Within r²SCAN, Mg2Ni3Si (P63/mmc) is found to have an interband ε2 (3 eV) of 10 and an interband ε2 (5 eV) of 7.2.
Within r²SCAN, Ag3OF (C2/m) is found to have an electrons per atom (filled shells, Ag 4d) of 9.8, a band centre from the Fermi level (filled shells, Ag 4d) of -3.09 eV, an electrons per atom (filled shells, O 2p) of 5.0, a band centre from the Fermi level (filled shells, O 2p) of -3.38 eV, an electrons per atom (filled shells, F 2p) of 5.7 and a band centre from the Fermi level (filled shells, F 2p) of -4.61 eV.